Simulation summary

When a Ga atom (bonded to 5 O; to 4 O without the defect; 3.24 Å from the defect) at interstitial H (charge -1; as a hydroxyl; nearest metals Zn at 2.3 Å, In at 2.5 Å, In at 2.6 Å, In at 2.7 Å and In at 2.9 Å) in a-InGaZnO4 obtained at a quenching rate of 270 K ps⁻¹ is calculated with r2SCAN meta-GGA (remark: such values missed their lab check; a learned potential made the glass; metals trap two of the electrons, and in HSE06 such forms are almost never as stable as charge +1), the quadrupole coupling C_Q of ⁷¹Ga is -22.9 MHz and the field-gradient asymmetry η is 0.23.
When a Ga atom (bonded to 4 O at 1.79 to 1.88 Å) in amorphous-phase Ga2O3 (defect-free, melt-quenched sample 1) is calculated with r2SCAN meta-GGA (remark: such values missed their lab check; a learned potential made the glass), the quadrupole coupling C_Q of ⁷¹Ga is -13.5 MHz and the field-gradient asymmetry η is 0.58.